Calculated properties

crystal; space group; method; density ρ [g/cm³]; mean nearest-neighbour (NN) spacing [Å]; unit-cell edge length a [Å]; unit-cell parameter c [Å]; ⟨d⟩ from the Sb site to its 4 NNs [Å]
Al5N3Sb2; I4/mmm; r²SCAN; 4.482; 2.192; 2.807; 39.54; 2.807